Simulation summary

amorphous InGaZnO4 of low density (5.53 g/cm³), Ga atom (neighbours O at 1.82, 1.83, 1.85 and 1.87 Å; nearest metal Ga at 2.89 Å), defect-free, quenched sample 8 by HSE06 ΔSCF on r2SCAN geometries (remark: not checked against measurements; a learned potential made the glass) -> core-level Ga 2p binding-energy shift (relative to its element's mean in the defect-free film) 0.24 eV